Relaxed structures from a DFT study of Ni on Ge's site in Ge4SeS3 (P-1)

They can include metastable forms and reference structures, such as a clean host or a free molecule. Learned potentials proposed many of the starting structures, and made any amorphous part.

A periodic cell (Ge31NiS24Se8, net moment 2 μB), relaxed in HSE06:
64
Lattice="2.3529 -11.3034 -0.0003 -11.5463 -0.0593 -0.0006 -3.515 2.8268 -10.6645" pbc="T T T"
Ge -6.855 -7.392 -9.418
Ge -1.1 -7.393 -9.422
Ge -10.304 -4.632 -9.354
Ge -4.551 -4.604 -9.36
Ge -8.05 -1.768 -9.416
Ge -2.262 -1.747 -9.424
Ge -11.474 1.016 -9.375
Ge -5.713 1.049 -9.369
S -9.206 -7.859 -9.089
S -3.457 -7.84 -9.074
S -12.692 -5.037 -9.063
S -10.415 -2.214 -9.072
S -4.635 -2.2 -9.086
S -13.864 0.613 -9.078
S -8.103 0.65 -9.074
S -6.945 -4.981 -9.038
S -9.782 -5.038 -7.007
S -4 -5.009 -7.032
S -10.95 0.62 -7.025
S -5.169 0.644 -7.029
Se -6.363 -7.791 -6.949
Se -0.569 -7.776 -6.939
Se -7.545 -2.129 -6.929
Se -1.769 -2.116 -6.934
Ge -9.61 -7.436 -6.719
Ge -3.85 -7.406 -6.718
Ge -7.42 -4.653 -6.684
Ge -1.632 -4.641 -6.709
Ge -10.807 -1.777 -6.711
Ge -5.031 -1.752 -6.717
Ge -8.583 0.984 -6.716
Ge -2.797 1.002 -6.717
Ge -4.151 -9.509 -3.964
Ge -11.095 -3.887 -3.952
Ge -9.896 -9.527 -3.93
Ge -7.696 -6.776 -3.944
Ge -1.92 -6.737 -3.949
Ge -5.309 -3.855 -3.948
Ge -8.868 -1.119 -3.947
Ge -3.093 -1.13 -3.926
S -1.801 -9.122 -3.653
Se -10.96 -6.415 -3.735
Se -5.186 -6.378 -3.737
Se -12.129 -0.761 -3.727
Se -6.358 -0.725 -3.73
S -7.53 -9.17 -3.636
S -8.726 -3.518 -3.649
S -2.93 -3.525 -3.636
Ni -1.005 -9.754 -1.646
S -4.619 -9.168 -1.613
S 1.164 -9.12 -1.578
S -8.089 -6.336 -1.59
S -2.305 -6.336 -1.585
S -5.805 -3.517 -1.594
S -0.017 -3.496 -1.589
S -9.251 -0.696 -1.585
S -3.491 -0.706 -1.564
Ge -6.997 -9.581 -1.287
Ge -10.461 -6.779 -1.251
Ge -4.675 -6.757 -1.257
Ge -8.19 -3.922 -1.306
Ge -2.402 -3.912 -1.29
Ge -11.621 -1.137 -1.247
Ge -5.851 -1.102 -1.246

A periodic cell (Ge31NiS24Se8, charge -1, net moment 1 μB), relaxed in HSE06 with forces of up to 0.13 eV/Å left:
64
Lattice="2.3529 -11.3034 -0.0003 -11.5463 -0.0593 -0.0006 -3.515 2.8268 -10.6645" pbc="T T T"
Ge -6.855 -7.417 -9.436
Ge -1.113 -7.383 -9.438
Ge -10.315 -4.623 -9.351
Ge -4.53 -4.598 -9.363
Ge -8.052 -1.769 -9.415
Ge -2.272 -1.732 -9.417
Ge -11.498 1.032 -9.366
Ge -5.728 1.057 -9.379
S -9.218 -7.85 -9.07
S -3.466 -7.834 -9.058
S -10.418 -2.205 -9.057
S -4.637 -2.187 -9.068
S -13.882 0.622 -9.051
S -8.114 0.643 -9.058
S -12.699 -5.026 -9.047
S -6.933 -4.996 -9.046
S -9.777 -5.035 -7.006
S -3.999 -5.007 -7.011
S -10.962 0.625 -7.015
S -5.192 0.653 -7.024
Se -6.373 -7.785 -6.936
Se -0.591 -7.747 -6.935
Se -7.545 -2.128 -6.925
Se -1.779 -2.095 -6.919
Ge -9.63 -7.434 -6.705
Ge -3.857 -7.406 -6.698
Ge -7.413 -4.654 -6.698
Ge -1.636 -4.625 -6.687
Ge -10.82 -1.766 -6.695
Ge -5.035 -1.738 -6.701
Ge -8.594 0.994 -6.697
Ge -2.829 1.035 -6.679
Ge -4.116 -9.505 -3.98
Ge -7.678 -6.78 -3.952
Ge -1.924 -6.776 -3.964
Ge -5.294 -3.88 -3.954
Ge -9.912 -9.496 -3.854
Ge -11.115 -3.888 -3.936
Ge -8.874 -1.099 -3.936
Ge -3.123 -1.128 -3.864
Se -5.173 -6.397 -3.751
S -7.505 -9.166 -3.667
S -1.801 -9.125 -3.69
Se -10.956 -6.411 -3.743
S -2.923 -3.552 -3.668
S -8.745 -3.501 -3.656
Se -12.144 -0.747 -3.723
Se -6.362 -0.736 -3.741
Ni -0.759 -9.953 -1.863
S -4.616 -9.167 -1.62
S -8.074 -6.312 -1.601
S -2.306 -6.343 -1.593
S -5.825 -3.538 -1.606
S -0.043 -3.475 -1.586
S -9.273 -0.674 -1.583
S 1.273 -9.055 -1.534
S -3.521 -0.831 -1.537
Ge -6.996 -9.544 -1.32
Ge -10.448 -6.778 -1.257
Ge -4.662 -6.768 -1.259
Ge -8.193 -3.921 -1.32
Ge -2.439 -3.926 -1.318
Ge -11.645 -1.117 -1.258
Ge -5.84 -1.117 -1.257

A periodic cell (Ge31NiS24Se8, charge -2), relaxed in HSE06:
64
Lattice="2.3529 -11.3034 -0.0003 -11.5463 -0.0593 -0.0006 -3.515 2.8268 -10.6645" pbc="T T T"
Ge -1.161 -7.35 -9.543
Ge -6.845 -7.43 -9.417
Ge -10.299 -4.634 -9.362
Ge -8.023 -1.777 -9.421
Ge -2.242 -1.724 -9.404
Ge -11.479 1.023 -9.358
Ge -5.728 1.086 -9.434
Ge -4.494 -4.599 -9.341
S -3.491 -7.815 -9.052
S -12.689 -5.002 -9.059
S -10.388 -2.217 -9.054
S -8.098 0.635 -9.067
S -9.2 -7.865 -9.046
S -6.9 -5.005 -9.035
S -4.604 -2.191 -9.044
S -13.849 0.619 -9.012
Se -0.587 -7.724 -6.992
S -9.756 -5.037 -7.005
S -3.965 -5.014 -6.991
S -10.924 0.613 -7.014
S -5.195 0.667 -7.046
Se -6.346 -7.8 -6.923
Se -7.514 -2.142 -6.925
Se -1.747 -2.105 -6.918
Ge -9.638 -7.438 -6.68
Ge -3.823 -7.418 -6.685
Ge -7.387 -4.669 -6.683
Ge -1.6 -4.635 -6.675
Ge -10.794 -1.772 -6.687
Ge -5.007 -1.712 -6.679
Ge -8.559 0.982 -6.689
Ge -2.862 1.085 -6.634
Ge -4.167 -9.495 -3.988
Ge -1.939 -6.738 -3.991
Ge -7.683 -6.829 -3.929
Ge -11.111 -3.901 -3.914
Ge -5.235 -3.863 -3.938
Ge -8.85 -1.095 -3.904
Ge -10.18 -9.535 -3.77
S -1.841 -9.102 -3.846
Ge -3.132 -0.863 -3.769
Se -12.105 -0.767 -3.769
Se -10.953 -6.437 -3.72
Se -5.165 -6.399 -3.747
S -2.91 -3.52 -3.661
Se -6.321 -0.724 -3.72
S -7.543 -9.177 -3.649
S -8.739 -3.501 -3.634
Ni -0.641 -10.036 -2.341
S -4.597 -9.178 -1.615
S -8.074 -6.334 -1.585
S -2.29 -6.345 -1.61
S -5.783 -3.527 -1.592
S -0.04 -3.478 -1.575
S -9.271 -0.67 -1.569
Ge -7.006 -9.53 -1.357
S 1.199 -9.152 -1.415
Ge -2.45 -3.912 -1.359
S -3.407 -0.735 -1.427
Ge -4.638 -6.78 -1.28
Ge -8.159 -3.933 -1.309
Ge -11.659 -1.11 -1.312
Ge -10.462 -6.859 -1.226
Ge -5.737 -1.082 -1.227

A periodic cell (Ge31NiS24Se8), relaxed in HSE06:
64
Lattice="2.3529 -11.3034 -0.0003 -11.5463 -0.0593 -0.0006 -3.515 2.8268 -10.6645" pbc="T T T"
Ge -6.866 -7.4 -9.431
Ge -1.091 -7.383 -9.407
Ge -4.546 -4.584 -9.366
Ge -8.051 -1.76 -9.403
Ge -2.274 -1.735 -9.413
Ge -11.485 1.028 -9.364
Ge -5.719 1.055 -9.368
Ge -10.31 -4.628 -9.341
S -9.232 -7.852 -9.089
S -3.461 -7.826 -9.119
S -6.946 -4.98 -9.051
S -10.417 -2.209 -9.065
S -4.643 -2.169 -9.08
S -13.877 0.624 -9.079
S -8.107 0.658 -9.067
S -12.697 -5.03 -9.046
S -9.779 -5.034 -7.003
S -4.017 -4.991 -7.022
S -10.951 0.627 -7.013
S -5.173 0.664 -7.025
Se -6.382 -7.777 -6.94
Se -0.59 -7.773 -6.917
Se -7.549 -2.124 -6.924
Se -1.773 -2.105 -6.922
Ge -9.621 -7.436 -6.726
Ge -3.862 -7.393 -6.743
Ge -7.413 -4.652 -6.698
Ge -1.652 -4.634 -6.695
Ge -10.807 -1.772 -6.709
Ge -5.037 -1.735 -6.723
Ge -8.584 1.001 -6.71
Ge -2.798 1.007 -6.724
Ge -9.852 -9.491 -3.985
Ge -7.671 -6.78 -3.967
Ge -5.319 -3.885 -3.977
Ge -11.144 -3.842 -3.97
Ge -3.121 -1.177 -3.984
Ge -8.919 -1.094 -3.967
Ge -3.982 -9.523 -3.847
Ge -1.88 -6.889 -3.833
S -7.478 -9.174 -3.664
Se -10.981 -6.364 -3.735
Se -5.179 -6.393 -3.728
S -2.932 -3.578 -3.689
S -8.768 -3.495 -3.673
Se -12.168 -0.729 -3.727
Se -6.407 -0.726 -3.736
S -1.627 -9.258 -3.401
Ni -0.616 -10.071 -1.688
S -4.626 -9.166 -1.565
S 1.231 -8.979 -1.645
S -8.097 -6.303 -1.613
S -5.848 -3.523 -1.623
S -0.057 -3.467 -1.603
S -3.618 -0.816 -1.629
S -9.285 -0.683 -1.599
S -2.319 -6.313 -1.54
Ge -7.012 -9.566 -1.307
Ge -10.457 -6.694 -1.253
Ge -8.22 -3.906 -1.336
Ge -2.447 -3.884 -1.333
Ge -11.648 -1.117 -1.252
Ge -5.935 -1.131 -1.252
Ge -4.686 -6.75 -1.229

A periodic cell (Ge31NiS24Se8, net moment 2 μB), relaxed in HSE06:
64
Lattice="2.3529 -11.3034 -0.0003 -11.5463 -0.0593 -0.0006 -3.515 2.8268 -10.6645" pbc="T T T"
Ge -6.856 -7.378 -9.435
Ge -1.09 -7.384 -9.432
Ge -10.312 -4.623 -9.352
Ge -4.568 -4.599 -9.373
Ge -8.06 -1.764 -9.417
Ge -2.267 -1.747 -9.427
Ge -11.476 1.024 -9.377
Ge -5.724 1.048 -9.382
S -9.204 -7.85 -9.092
S -3.458 -7.831 -9.117
S -12.696 -5.031 -9.057
S -10.426 -2.205 -9.065
S -4.641 -2.197 -9.089
S -13.866 0.612 -9.08
S -8.112 0.652 -9.072
S -6.96 -4.971 -9.042
Se -6.377 -7.78 -6.959
S -9.793 -5.03 -7.005
S -4.015 -5.003 -7.043
S -10.959 0.629 -7.024
S -5.176 0.654 -7.035
Se -0.588 -7.776 -6.935
Se -7.556 -2.119 -6.929
Se -1.78 -2.111 -6.933
Ge -3.862 -7.4 -6.75
Ge -9.628 -7.429 -6.722
Ge -7.432 -4.642 -6.684
Ge -1.648 -4.636 -6.705
Ge -10.819 -1.767 -6.706
Ge -5.044 -1.742 -6.72
Ge -8.591 0.997 -6.715
Ge -2.803 1.005 -6.723
Ge -7.679 -6.775 -3.955
Ge -11.113 -3.883 -3.952
Ge -5.308 -3.87 -3.962
Ge -9.89 -9.52 -3.93
Ge -4.089 -9.518 -3.94
Ge -1.895 -6.79 -3.922
Ge -8.875 -1.105 -3.95
Ge -3.097 -1.136 -3.932
Se -10.949 -6.409 -3.731
Se -5.175 -6.387 -3.748
S -8.742 -3.506 -3.661
S -2.929 -3.537 -3.65
Se -12.13 -0.758 -3.723
Se -6.358 -0.733 -3.731
S -7.517 -9.169 -3.646
S -1.753 -9.157 -3.547
S -4.616 -9.172 -1.607
S 1.218 -9.125 -1.567
S -8.09 -6.327 -1.599
S -2.308 -6.336 -1.576
S -5.814 -3.519 -1.606
S -0.026 -3.497 -1.589
S -3.474 -0.76 -1.56
S -9.249 -0.69 -1.585
Ni -0.934 -9.813 -1.538
Ge -6.995 -9.573 -1.295
Ge -4.674 -6.762 -1.259
Ge -8.196 -3.917 -1.324
Ge -2.415 -3.913 -1.301
Ge -11.617 -1.139 -1.25
Ge -5.843 -1.114 -1.252
Ge -10.447 -6.787 -1.249

A periodic cell (Ge31NiS24Se8, net moment 2 μB), relaxed in DD-RSH-CAM:
64
Lattice="2.3529 -11.3034 -0.0003 -11.5463 -0.0593 -0.0006 -3.515 2.8268 -10.6645" pbc="T T T"
Ge -6.849 -7.377 -9.431
Ge -1.095 -7.387 -9.447
Ge -10.306 -4.631 -9.359
Ge -4.565 -4.612 -9.366
Ge -8.056 -1.767 -9.426
Ge -2.261 -1.747 -9.435
Ge -11.472 1.014 -9.382
Ge -5.717 1.04 -9.388
S -9.195 -7.854 -9.095
S -3.454 -7.843 -9.092
S -12.695 -5.031 -9.065
S -10.422 -2.213 -9.071
S -4.637 -2.211 -9.095
S -13.866 0.617 -9.083
S -8.109 0.651 -9.074
S -6.958 -4.97 -9.033
Se -6.367 -7.79 -6.959
S -9.787 -5.034 -7.001
S -4 -5.014 -7.041
S -10.954 0.623 -7.022
S -5.171 0.64 -7.038
Se -0.572 -7.772 -6.949
Se -7.553 -2.122 -6.927
Se -1.777 -2.11 -6.93
Ge -9.611 -7.433 -6.712
Ge -3.85 -7.41 -6.724
Ge -7.425 -4.648 -6.668
Ge -1.628 -4.64 -6.705
Ge -10.811 -1.774 -6.702
Ge -5.032 -1.755 -6.71
Ge -8.583 0.979 -6.71
Ge -2.797 1.002 -6.712
Ge -4.158 -9.513 -3.992
Ge -7.694 -6.774 -3.951
Ge -1.919 -6.734 -3.976
Ge -11.096 -3.884 -3.955
Ge -5.305 -3.861 -3.952
Ge -8.867 -1.118 -3.952
Ge -9.899 -9.517 -3.913
Ge -3.096 -1.134 -3.912
Se -5.178 -6.389 -3.75
S -1.813 -9.116 -3.67
Se -10.948 -6.414 -3.738
S -8.725 -3.516 -3.652
Se -12.131 -0.753 -3.718
Se -6.353 -0.735 -3.734
S -7.529 -9.167 -3.64
S -2.927 -3.529 -3.635
S -4.604 -9.173 -1.628
S -2.295 -6.357 -1.595
S -8.079 -6.328 -1.589
S -5.808 -3.526 -1.59
S -0.015 -3.501 -1.584
S -9.249 -0.694 -1.583
Ni -1.057 -9.708 -1.548
S 1.193 -9.11 -1.547
S -3.496 -0.732 -1.543
Ge -6.986 -9.576 -1.282
Ge -4.667 -6.763 -1.26
Ge -8.19 -3.919 -1.301
Ge -2.401 -3.926 -1.279
Ge -10.444 -6.782 -1.243
Ge -11.618 -1.141 -1.234
Ge -5.847 -1.115 -1.238

A periodic cell (Ge31NiS24Se8, charge -1, net moment 1 μB), relaxed in DD-RSH-CAM:
64
Lattice="2.3529 -11.3034 -0.0003 -11.5463 -0.0593 -0.0006 -3.515 2.8268 -10.6645" pbc="T T T"
Ge -1.118 -7.373 -9.457
Ge -6.86 -7.409 -9.444
Ge -10.316 -4.626 -9.357
Ge -4.532 -4.603 -9.372
Ge -8.06 -1.764 -9.424
Ge -2.275 -1.725 -9.427
Ge -11.499 1.027 -9.375
Ge -5.731 1.054 -9.39
S -9.22 -7.852 -9.074
S -3.471 -7.835 -9.074
S -12.702 -5.015 -9.052
S -6.936 -4.986 -9.051
S -10.425 -2.208 -9.06
S -4.64 -2.193 -9.072
S -13.886 0.632 -9.054
S -8.12 0.649 -9.061
Se -0.586 -7.746 -6.953
S -9.776 -5.032 -7.004
S -3.996 -5.011 -7.016
S -10.964 0.628 -7.015
S -5.195 0.651 -7.03
Se -6.37 -7.787 -6.946
Se -7.551 -2.131 -6.929
Se -1.783 -2.096 -6.923
Ge -9.626 -7.432 -6.698
Ge -3.851 -7.411 -6.7
Ge -7.41 -4.658 -6.692
Ge -1.63 -4.63 -6.679
Ge -10.821 -1.764 -6.69
Ge -5.035 -1.74 -6.695
Ge -8.592 0.988 -6.689
Ge -2.832 1.033 -6.668
Ge -4.137 -9.501 -4
Ge -7.681 -6.774 -3.963
Ge -1.933 -6.76 -3.986
Ge -5.299 -3.874 -3.964
Ge -11.118 -3.886 -3.939
Ge -8.873 -1.098 -3.938
Ge -3.123 -1.13 -3.856
Ge -9.91 -9.49 -3.847
S -7.507 -9.164 -3.667
S -1.822 -9.111 -3.731
Se -10.956 -6.414 -3.737
Se -5.168 -6.397 -3.748
S -8.747 -3.499 -3.654
S -2.925 -3.55 -3.661
Se -12.139 -0.744 -3.713
Se -6.356 -0.733 -3.737
Ni -0.811 -9.911 -1.802
S -4.601 -9.178 -1.623
S -2.295 -6.355 -1.597
S -8.064 -6.308 -1.6
S -5.821 -3.545 -1.602
S -0.038 -3.487 -1.576
S -9.266 -0.674 -1.575
S 1.292 -9.067 -1.514
S -3.51 -0.847 -1.521
Ge -6.986 -9.541 -1.312
Ge -4.65 -6.779 -1.253
Ge -8.188 -3.919 -1.316
Ge -2.436 -3.934 -1.304
Ge -10.433 -6.793 -1.245
Ge -11.637 -1.127 -1.244
Ge -5.827 -1.124 -1.243

A periodic cell (Ge31NiS24Se8), relaxed in DD-RSH-CAM:
64
Lattice="2.3529 -11.3034 -0.0003 -11.5463 -0.0593 -0.0006 -3.515 2.8268 -10.6645" pbc="T T T"
Ge -6.894 -7.374 -9.451
Ge -1.104 -7.361 -9.48
Ge -10.322 -4.61 -9.36
Ge -4.581 -4.582 -9.387
Ge -8.082 -1.758 -9.425
Ge -2.277 -1.739 -9.427
Ge -11.484 1.025 -9.381
Ge -5.745 1.038 -9.425
S -3.495 -7.818 -9.234
S -9.241 -7.847 -9.104
S -12.704 -5.014 -9.058
S -6.973 -4.964 -9.053
S -10.447 -2.196 -9.064
S -4.657 -2.182 -9.098
S -13.877 0.623 -9.09
S -8.13 0.658 -9.078
S -4.027 -5.005 -7.053
S -5.19 0.673 -7.06
Se -6.383 -7.775 -6.974
Se -0.607 -7.771 -6.964
S -9.803 -5.024 -7.008
S -10.967 0.632 -7.019
Se -7.571 -2.116 -6.932
Se -1.795 -2.113 -6.923
Ge -3.864 -7.404 -6.814
Ge -9.641 -7.424 -6.722
Ge -7.437 -4.644 -6.682
Ge -1.657 -4.646 -6.695
Ge -10.83 -1.764 -6.695
Ge -5.059 -1.725 -6.723
Ge -8.597 0.998 -6.71
Ge -2.816 1.008 -6.732
Ge -7.67 -6.77 -3.965
Ge -11.121 -3.876 -3.959
Ge -5.305 -3.874 -3.968
Ge -8.882 -1.093 -3.963
Ge -9.882 -9.504 -3.913
Ge -3.996 -9.518 -3.915
Ge -1.864 -6.857 -3.898
Ge -3.102 -1.149 -3.927
Se -5.167 -6.389 -3.751
S -7.496 -9.164 -3.651
Se -10.935 -6.408 -3.727
S -2.925 -3.555 -3.652
S -8.751 -3.495 -3.664
Se -12.135 -0.748 -3.712
Se -6.356 -0.738 -3.738
S -1.659 -9.215 -3.414
S -4.599 -9.176 -1.601
S -8.068 -6.306 -1.596
S -2.285 -6.339 -1.568
S -5.834 -3.531 -1.604
S -0.026 -3.492 -1.584
S -9.251 -0.685 -1.585
S 1.292 -9.069 -1.535
S -3.517 -0.842 -1.548
Ni -0.811 -9.914 -1.409
Ge -6.983 -9.566 -1.295
Ge -4.654 -6.764 -1.256
Ge -8.207 -3.907 -1.319
Ge -2.416 -3.919 -1.292
Ge -10.424 -6.753 -1.23
Ge -11.613 -1.138 -1.234
Ge -5.873 -1.13 -1.243

A periodic cell (Ge31NiS24Se8, net moment 2 μB), relaxed in DD-RSH-CAM:
64
Lattice="2.3529 -11.3034 -0.0003 -11.5463 -0.0593 -0.0006 -3.515 2.8268 -10.6645" pbc="T T T"
Ge -1.094 -7.368 -9.484
Ge -6.875 -7.349 -9.456
Ge -10.317 -4.614 -9.364
Ge -4.604 -4.594 -9.394
Ge -8.076 -1.76 -9.433
Ge -2.265 -1.748 -9.437
Ge -11.476 1.019 -9.389
Ge -5.743 1.038 -9.431
S -3.478 -7.821 -9.191
S -9.21 -7.846 -9.111
S -12.702 -5.021 -9.068
S -10.441 -2.199 -9.069
S -4.647 -2.203 -9.108
S -13.869 0.615 -9.094
S -8.127 0.658 -9.085
S -6.988 -4.951 -9.042
S -4.024 -5.002 -7.074
S -5.185 0.662 -7.062
Se -6.381 -7.775 -6.989
Se -0.597 -7.773 -6.96
S -9.807 -5.026 -7.005
S -10.965 0.633 -7.025
Se -7.567 -2.11 -6.933
Se -1.789 -2.108 -6.93
Ge -3.861 -7.399 -6.793
Ge -9.632 -7.427 -6.72
Ge -7.445 -4.636 -6.668
Ge -1.653 -4.639 -6.706
Ge -10.824 -1.764 -6.698
Ge -5.051 -1.733 -6.72
Ge -8.594 0.997 -6.716
Ge -2.811 1.005 -6.73
Ge -7.681 -6.775 -3.961
Ge -11.109 -3.892 -3.954
Ge -5.299 -3.869 -3.968
Ge -8.863 -1.102 -3.954
Ge -9.903 -9.522 -3.904
Ge -4.047 -9.521 -3.946
Ge -1.878 -6.825 -3.928
Ge -3.091 -1.129 -3.908
Se -5.169 -6.392 -3.767
S -7.521 -9.166 -3.653
Se -10.928 -6.422 -3.723
S -8.737 -3.506 -3.663
S -2.924 -3.538 -3.651
Se -12.118 -0.762 -3.729
Se -6.339 -0.745 -3.73
S -1.731 -9.168 -3.438
S -4.62 -9.171 -1.617
S -8.063 -6.318 -1.594
S -2.299 -6.337 -1.582
S -5.814 -3.538 -1.602
S -0.022 -3.499 -1.585
S -9.248 -0.688 -1.584
S 1.279 -9.117 -1.524
S -3.469 -0.817 -1.526
Ni -0.942 -9.804 -1.279
Ge -6.995 -9.566 -1.294
Ge -4.669 -6.76 -1.267
Ge -8.196 -3.912 -1.317
Ge -2.416 -3.917 -1.292
Ge -10.415 -6.788 -1.228
Ge -11.614 -1.141 -1.245
Ge -5.834 -1.137 -1.236

A periodic cell (Ge31NiS24Se8, charge -2), relaxed in HSE06 with forces of up to 0.16 eV/Å left:
64
Lattice="2.3529 -11.3034 -0.0003 -11.5463 -0.0593 -0.0006 -3.515 2.8268 -10.6645" pbc="T T T"
Ge -6.809 -7.412 -9.429
Ge -1.062 -7.375 -9.429
Ge -4.482 -4.613 -9.354
Ge -8.015 -1.783 -9.394
Ge -2.234 -1.748 -9.397
Ge -5.692 1.04 -9.359
Ge -10.268 -4.624 -9.344
Ge -11.465 1.022 -9.341
S -9.188 -7.848 -9.082
S -3.428 -7.838 -9.077
S -12.666 -5.018 -9.056
S -10.391 -2.204 -9.058
S -4.61 -2.197 -9.067
S -13.857 0.621 -9.052
S -8.09 0.642 -9.061
S -6.895 -4.992 -9.046
S -9.763 -5.04 -6.999
S -3.981 -5.023 -7.005
S -10.944 0.605 -6.99
S -5.177 0.629 -7.007
Se -6.336 -7.81 -6.944
Se -0.566 -7.761 -6.937
Se -7.527 -2.159 -6.907
Se -1.763 -2.12 -6.906
Ge -9.59 -7.444 -6.714
Ge -3.804 -7.429 -6.717
Ge -7.369 -4.698 -6.685
Ge -1.592 -4.664 -6.682
Ge -10.782 -1.805 -6.682
Ge -4.996 -1.785 -6.691
Ge -8.563 0.956 -6.697
Ge -2.806 1.007 -6.676
Ge -4.132 -9.48 -3.988
Ge -7.687 -6.755 -3.954
Ge -1.926 -6.756 -3.97
Ge -11.133 -3.844 -3.962
Ge -5.324 -3.832 -3.977
Ge -9.895 -9.467 -3.885
Ge -8.89 -1.071 -3.945
Ge -3.145 -1.08 -3.856
Se -10.96 -6.375 -3.765
Se -5.172 -6.359 -3.764
S -7.507 -9.15 -3.68
S -1.805 -9.113 -3.708
S -8.751 -3.475 -3.668
S -2.939 -3.539 -3.675
Se -12.146 -0.725 -3.727
Se -6.363 -0.71 -3.735
Ni -0.785 -9.949 -1.888
S -4.616 -9.164 -1.62
S 1.239 -9.049 -1.565
S -8.092 -6.307 -1.599
S -2.304 -6.337 -1.599
S -5.84 -3.532 -1.604
S -0.058 -3.463 -1.592
S -9.286 -0.667 -1.574
S -3.541 -0.808 -1.513
Ge -6.997 -9.54 -1.327
Ge -10.467 -6.77 -1.272
Ge -4.667 -6.757 -1.276
Ge -8.211 -3.906 -1.327
Ge -2.449 -3.912 -1.321
Ge -11.662 -1.099 -1.259
Ge -5.865 -1.116 -1.241

A periodic cell (Ge31NiS24Se8, charge -2), relaxed in DD-RSH-CAM with forces of up to 0.20 eV/Å left:
64
Lattice="2.3529 -11.3034 -0.0003 -11.5463 -0.0593 -0.0006 -3.515 2.8268 -10.6645" pbc="T T T"
Ge -1.146 -7.361 -9.526
Ge -6.849 -7.42 -9.427
Ge -10.303 -4.633 -9.371
Ge -4.508 -4.598 -9.356
Ge -8.039 -1.77 -9.432
Ge -2.258 -1.729 -9.414
Ge -11.486 1.026 -9.369
Ge -5.723 1.072 -9.422
S -9.198 -7.861 -9.052
S -12.695 -4.999 -9.07
S -10.403 -2.216 -9.06
S -8.102 0.643 -9.068
S -3.482 -7.824 -9.049
S -6.915 -4.992 -9.038
S -4.62 -2.196 -9.049
S -13.863 0.623 -9.026
Se -0.58 -7.721 -6.994
S -9.766 -5.037 -7
S -3.972 -5.013 -6.996
S -10.94 0.614 -7.017
S -5.198 0.657 -7.039
Se -6.352 -7.797 -6.927
Se -7.527 -2.136 -6.924
Se -1.76 -2.093 -6.92
Ge -9.626 -7.436 -6.67
Ge -3.828 -7.414 -6.684
Ge -7.4 -4.663 -6.672
Ge -1.607 -4.626 -6.678
Ge -10.8 -1.771 -6.683
Ge -5.013 -1.727 -6.66
Ge -8.574 0.98 -6.676
Ge -2.859 1.075 -6.643
Ge -4.253 -9.493 -3.991
S -1.926 -9.017 -3.973
Ge -1.95 -6.633 -3.989
Ge -7.662 -6.871 -3.944
Ge -11.097 -3.907 -3.91
Ge -5.189 -3.858 -3.945
Ge -8.838 -1.101 -3.908
Ge -10.26 -9.595 -3.771
Ge -3.092 -0.777 -3.779
S -7.495 -9.205 -3.655
Se -10.945 -6.441 -3.703
Se -5.144 -6.403 -3.73
S -2.868 -3.544 -3.65
Se -12.074 -0.784 -3.746
Se -6.311 -0.716 -3.705
S -8.721 -3.509 -3.635
Ni -0.825 -9.926 -2.399
S -4.558 -9.2 -1.597
S -2.262 -6.379 -1.583
S -8.055 -6.348 -1.588
S -5.764 -3.541 -1.587
S -0.018 -3.498 -1.558
S -9.236 -0.676 -1.558
Ge -6.986 -9.529 -1.362
S 1.196 -9.171 -1.421
Ge -2.434 -3.93 -1.351
S -3.399 -0.74 -1.416
Ge -4.614 -6.8 -1.254
Ge -8.145 -3.942 -1.307
Ge -11.618 -1.126 -1.28
Ge -10.432 -6.874 -1.206
Ge -5.723 -1.099 -1.206

A periodic cell (Ge31NiS24Se8, charge -2, net moment 2 μB), relaxed in DD-RSH-CAM:
64
Lattice="2.3529 -11.3034 -0.0003 -11.5463 -0.0593 -0.0006 -3.515 2.8268 -10.6645" pbc="T T T"
Ge -1.127 -7.373 -9.471
Ge -6.843 -7.42 -9.416
Ge -10.291 -4.648 -9.356
Ge -8.002 -1.78 -9.406
Ge -2.231 -1.751 -9.443
Ge -11.456 1.01 -9.371
Ge -5.708 1.066 -9.383
Ge -4.508 -4.6 -9.338
S -9.192 -7.876 -9.056
S -12.689 -5.019 -9.05
S -10.369 -2.232 -9.064
S -4.588 -2.194 -9.066
S -13.846 0.608 -9.061
S -3.474 -7.821 -9.032
S -6.915 -4.996 -9.013
S -8.074 0.632 -9.031
Se -0.564 -7.751 -6.972
S -9.763 -5.046 -6.992
S -3.983 -4.999 -6.985
S -10.93 0.602 -7.012
S -5.16 0.649 -7.022
Se -6.356 -7.8 -6.918
Se -7.499 -2.138 -6.903
Se -1.747 -2.107 -6.933
Ge -9.601 -7.453 -6.665
Ge -3.834 -7.406 -6.669
Ge -7.393 -4.67 -6.651
Ge -1.608 -4.636 -6.666
Ge -10.779 -1.788 -6.684
Ge -4.966 -1.75 -6.653
Ge -2.814 1.044 -6.691
Ge -8.564 0.972 -6.65
Ge -4.348 -9.413 -3.969
Ge -10.371 -9.73 -3.896
S -2.044 -8.866 -3.907
Ge -7.693 -6.911 -3.936
Ge -2.066 -6.486 -3.947
Ge -11.084 -3.896 -3.939
Ge -5.13 -3.823 -3.949
Ge -8.817 -1.104 -3.929
Ge -2.961 -0.652 -3.899
Se -11.971 -0.843 -3.796
Se -11 -6.43 -3.746
Se -5.169 -6.384 -3.726
S -8.695 -3.522 -3.662
Se -6.295 -0.669 -3.724
S -7.46 -9.222 -3.638
S -2.819 -3.592 -3.632
Ni -0.959 -9.911 -2.19
S -4.588 -9.165 -1.571
S -8.086 -6.371 -1.591
S -5.757 -3.538 -1.603
S 0.02 -3.517 -1.568
S -9.204 -0.706 -1.567
S 1.127 -9.115 -1.525
S -2.295 -6.372 -1.543
S -3.457 -0.79 -1.463
Ge -7.001 -9.554 -1.354
Ge -10.486 -6.818 -1.272
Ge -8.148 -3.951 -1.342
Ge -2.408 -3.923 -1.334
Ge -11.585 -1.153 -1.294
Ge -4.666 -6.763 -1.241
Ge -5.795 -1.111 -1.244
